Task: estimate the PET-OMat-S (machine-learned potential) result for In substituting for Sn in SrAg2SnS3Se (P1) (1 in 4).
Answer: substitution energy -0.19 eV